Calculated properties

Hf₂InAlC (space group P4/mmm, tetragonal) by PET-OMAD-S (machine-learned potential) => shear modulus (Hill average) 69.36 GPa, Young's modulus (Hill average) 178.5 GPa, elastic constant C11 291.8 GPa, elastic constant C12 65.01 GPa, elastic constant C13 84.40 GPa, elastic constant C33 212.0 GPa
Nb₂Sn (space group Cmmm, orthorhombic) by SevenNet-0 (machine-learned potential) => shear modulus (Hill average) 20.47 GPa, Young's modulus (Hill average) 58.53 GPa, Poisson's ratio (Hill average) 0.430, longitudinal speed of sound in a polycrystal 4.391 km/s, transverse speed of sound in a polycrystal 1.538 km/s, elastic Debye temperature 193.4 K